Simulation summary

hexagonal NiPt$_3$ (space group P$\bar{6}$m2, no. 187), neutral missing Ni atom (V$_{\mathrm{Ni}}$), supercell of 36 atoms by PBEsol+DMFT -> largest lasting moment of a d shell in the paramagnet 0.613 μB, largest instantaneous moment of a d shell 1.079 μB